Computed values

Formula  Space group  Theory  Result
Cd4ZnTe5  R3m  Stillinger-Weber (force field)  shear modulus (Hill average) 19.96 GPa; Young's modulus (Hill average) 52.17 GPa; elastic constant C11 76.48 GPa; elastic constant C12 32.64 GPa; elastic constant C13 28.62 GPa; elastic constant C33 73.61 GPa
Cs2Zn2AsSb  P-6m2  PBEsol  shear modulus (Hill average) 17.72 GPa; Young's modulus (Hill average) 44.16 GPa; elastic constant C11 70.17 GPa; elastic constant C12 28.35 GPa; elastic constant C13 8.38 GPa; elastic constant C33 44.03 GPa
CaNbO3  Imma  MACE-MPA-0 (machine-learned potential)  shear modulus (Hill average) 67.34 GPa; Young's modulus (Hill average) 179.8 GPa; highest zone-centre vibration of the computed cell 614.3 cm⁻¹; Poisson's ratio (Hill average) 0.335; longitudinal speed of sound in a polycrystal 7.581 km/s; transverse speed of sound in a polycrystal 3.776 km/s
Au6Sn2Bi3Sb  Amm2  MACE-MPA-0 (machine-learned potential)  shear modulus (Hill average) 10.85 GPa; Young's modulus (Hill average) 30.81 GPa; highest zone-centre vibration of the computed cell 113.7 cm⁻¹; energy of mixing from Au3SnSb2 and Au3SnBi2 in the I4/mmm structure 3.945 meV/atom; Poisson's ratio (Hill average) 0.419; longitudinal speed of sound in a polycrystal 2.567 km/s
CoBiS  Pmn2_1  HSEsol  shear modulus (Hill average) 81.54 GPa; Young's modulus (Hill average) 198.9 GPa; Poisson's ratio (Hill average) 0.219; longitudinal speed of sound in a polycrystal 4.884 km/s; transverse speed of sound in a polycrystal 2.928 km/s; elastic Debye temperature 371.8 K
Nb4Al3  P6/mmm  PET-MAD-S 1.6 (machine-learned potential)  shear modulus (Hill average) 104.9 GPa; Young's modulus (Hill average) 255.1 GPa; elastic constant C11 278.5 GPa; elastic constant C12 92.42 GPa; elastic constant C13 67.54 GPa; elastic constant C33 337.0 GPa
ordered Mo0.75W0.25O3  P1  HSE06  shear modulus (Hill average) 29.07 GPa; Young's modulus (Hill average) 72.24 GPa; highest zone-centre vibration of the computed cell 1085 cm⁻¹; energy of mixing from WO3 and MoO3 in the P21/c structure 3.417 meV/atom; Poisson's ratio (Hill average) 0.242; longitudinal speed of sound in a polycrystal 4.131 km/s
ZnSb2Te  R3m  PBEsol+D3  shear modulus (Hill average) 19.32 GPa; Young's modulus (Hill average) 51.28 GPa; elastic constant C11 75.48 GPa; elastic constant C12 37.95 GPa; elastic constant C13 33.78 GPa; elastic constant C33 83.28 GPa